the study of a defect (r2SCAN+rVV10, against HSE06's band edges, with one trapped carrier's self-interaction removed) run on BeSe (space group P63mc), As on Se's site finished: defect's formation energy in mid-gap, under the growth that favours it = 0.20 eV
DFT-r2SCAN run on LaCuO₃ (space group Im3̄), (1 1 0) surface (remark: may be polar) finished: surface energy = 1.25 J/m2
DFT-r2SCAN run on AlGe₈ (space group R3̄m) finished: energy of formation = 0.04 eV/atom
DFT-PBEsol run on Ir₂PtGe₇ (space group I4/mmm), compare: mixture finished: band gap in PBEsol = 0.00 eV
DFT-HSE06 run on Rb2LiCuMg2Te3Se (space group P1) finished: computed band gap = 2.82 eV
DFT-r2SCAN run on LaPdH3 (space group Pm-3m) finished: energy of formation = -0.57 eV/atom
r2SCAN+rVV10 run on Ca2MgSnTe4 (space group R-3m) finished: density = 4.98 g/cm³, energy above competing phases = 47 meV/atom, cohesive energy = 3.71 eV/atom
DFT-r2SCAN run on LaZrAs (space group P4/nmm) finished: bulk modulus = 76 GPa
r2SCAN+U run on Ni₂Al₂O₂(AsO₃)(AsO₄) (space group P1̄) finished: energy of formation = -1.99 eV/atom
DFT-r2SCAN run on Pb₂AlNbO₆ (space group Fm3̄m) (remark: with spin-orbit coupling) finished: energy above competing phases = 55 meV/atom
DFT-r2SCAN run on AlHf₄N₃ (space group P6̄m2) finished: volume = 13.7 Å³/atom
DFT-r2SCAN run on beta-TeO₂ (space group Pbca) finished: density = 5.55 g/cm³, energy above competing phases = -63 meV/atom, cohesive energy = 3.71 eV/atom; vs lab value: density 5.91 g/cm³ (tellurite); TeO2 (P41212): cohesive energy 3.57 eV per atom (heats of formation)
DFT-r2SCAN run on Nb₅Ge₃B (space group Pnma) finished: volume = 15.7 Å³/atom
r2SCAN+rVV10 run on Hf2SbSe6 (space group P-31m) finished: bulk modulus = 32 GPa
DFT-r2SCAN run on VFePt₂ (space group P4/mmm) finished: volume = 14.1 Å³/atom
DFT-HSE06 run on KTiO(OH)₃ (space group P2₁3) finished: volume = 14.0 Å³/atom